NiTiP2 (Pnma) by DFT (r2SCAN) → theoretical density 5.29 g/cm3, formation energy with respect to competing phases 60 meV per atom, E_coh per atom 4.89 eV per atom, electronic density of states at the Fermi level N(E_F) 0.42 per eV per atom
Zr3Ba4O10 (I4/mmm) by r²SCAN+rVV10 → theoretical density 6.15 g/cm3, formation energy with respect to competing phases 0 meV per atom, E_coh per atom 6.81 eV per atom
chromium diselenide (CrSe2) (P-3m1) by r²SCAN+U+rVV10 → theoretical density 5.66 g/cm3, formation energy with respect to competing phases 79 meV per atom, electronic density of states at the Fermi level N(E_F) 0.45 per eV per atom
InAu5Pr3 (Amm2) by DFT (r2SCAN) → theoretical density 11.83 g/cm3, formation energy with respect to competing phases 9 meV per atom, electronic density of states at the Fermi level N(E_F) 0.72 per eV per atom
Fe7Ni5 (Cmmm) by DFT (r2SCAN) → theoretical density 8.35 g/cm3, formation energy with respect to competing phases 34 meV per atom, E_coh per atom 4.72 eV per atom, electronic density of states at the Fermi level N(E_F) 0.65 per eV per atom
NdNi2Si2 (I4/mmm) by DFT (r2SCAN) → theoretical density 6.76 g/cm3, formation energy with respect to competing phases -50 meV per atom, electronic density of states at the Fermi level N(E_F) 0.61 per eV per atom
Ta54B (P4/mmm), spin-unpolarized by DFT (r2SCAN) → theoretical density 16.53 g/cm3, E_coh per atom 7.87 eV per atom, electronic density of states at the Fermi level N(E_F) 1.163 per eV per atom
In4NiSr (Cmcm) by DFT (r2SCAN) → theoretical density 7.14 g/cm3, formation energy with respect to competing phases 16 meV per atom, E_coh per atom 3.07 eV per atom, electronic density of states at the Fermi level N(E_F) 0.37 per eV per atom
hcp magnesium metal by r²SCAN+rVV10 → theoretical density 1.80 g/cm3, E_coh per atom 1.82 eV per atom, electronic density of states at the Fermi level N(E_F) 0.364 per eV per atom; vs experiment: density 1.74 g/cm³ (hex), cohesive energy 36 kcal/mol, or 1.56 eV per atom (0 K, sublimation energy)
RhZr3N (Cmcm) by DFT (r2SCAN) → theoretical density 7.70 g/cm3, formation energy with respect to competing phases -6 meV per atom, E_coh per atom 6.66 eV per atom, electronic density of states at the Fermi level N(E_F) 0.52 per eV per atom
AlMg (P4/mmm) by DFT (r2SCAN) → theoretical density 2.26 g/cm3, formation energy with respect to competing phases 24 meV per atom, E_coh per atom 2.64 eV per atom, electronic density of states at the Fermi level N(E_F) 0.37 per eV per atom
SnFeNaO4 (Pmc2_1) by r²SCAN+U → theoretical density 5.50 g/cm3, formation energy with respect to competing phases 13 meV per atom